* CuPt-ordered Ga₂SbAs, superlattice with a 1 + 1 repeat: rSCAN DOS within ~0.4 eV of EF 0.034 states/eV per atom
* ZrTiN₂ (P-6): HISS DOS within ~0.4 eV of EF 0.433 states/eV per atom
* Ti6TaAlC4 (P-6m2): HSE06 DOS within ~0.4 eV of EF 0.363 states/eV per atom
* Co₃RhFe₂Ga₂ (Fmmm): HISS DOS within ~0.4 eV of EF 0.211 states/eV per atom, spin polarization near the Fermi level -7.92 %, highest zone-center phonon frequency of the computed cell 288.8 cm^-1, max. atomic spin moment ms 3.358 Bohr magnetons, excess enthalpy over a mechanical mixture of P4/mmm Co₂FeGa and P4/mmm Rh₂FeGa -39.98 meV/atom
* TaNbPt2Pd8 (C2/m), +4.5% uniaxial strain along [100], other dimensions held: PBEsol DOS within ~0.4 eV of EF 0.659 states/eV per atom, strain energy Es 27.10 meV/atom, uniaxial stress (tension positive) 12.34 GPa
* Mg₂CdSc₆In₃ (C2/m), biaxial ε∥ = +2.4%, (100) plane: r²SCAN-L DOS within ~0.4 eV of EF 0.874 states/eV per atom, strain energy Es 6.812 meV/atom, half-trace of the in-plane stress tensor (compression negative) 1.873 GPa
* YZr₃Al₈ (P3m1): HSE12s+SOC DOS within ~0.4 eV of EF 0.328 states/eV per atom
* Ni6SnSb (P-6m2): LDA DOS within ~0.4 eV of EF 0.763 states/eV per atom, excess enthalpy over a mechanical mixture of P63/mmc Ni₃Sn and P63/mmc Ni₃Sb -6.315 meV/atom
* Ta3IrNi2 (P4/mmm): optB88-vdW DOS within ~0.4 eV of EF 0.906 states/eV per atom
* D019 WIr₃: LAK DOS within ~0.4 eV of EF 0.517 states/eV per atom
* Nb₄Au₃ (P6/mmm): WC DOS within ~0.4 eV of EF 0.949 states/eV per atom
* CdGa₂ (I4₁/amd): vdW-DF-cx DOS within ~0.4 eV of EF 0.391 states/eV per atom
* Zr6In3CAs2 (Cm): optB86b-vdW DOS within ~0.4 eV of EF 0.519 states/eV per atom
* PtAl₅ (I4/mcm): PBEsol DOS within ~0.4 eV of EF 0.252 states/eV per atom
* fluorite-type cobalt disilicide (Fm-3m): SG4 (remark: doubtful) DOS within ~0.4 eV of EF 0.322 states/eV per atom
* CaLa₂CSn (P4/mmm): BEEF-vdW DOS within ~0.4 eV of EF 0.351 states/eV per atom